r²SCAN on r²SCAN+rVV10 geometries gives a free-standing (111) film of 6 cation layers cut from polar orthorhombic (Pca21) ZrO2 (polar axis c, with 1 × (OH⁻ added on the positive face and H⁺ added on the negative face), doped with 1 Ge for Zr per 46 Å² cell, dopants in the outermost cation layer at the polarization's negative face) (remark: the same calculation in r2SCAN+rVV10 missed its lab check; includes a lasting rearrangement of the host) a segregation energy of germanium relative to the middle of the film, negative if favourable of -0.516 eV per Ge.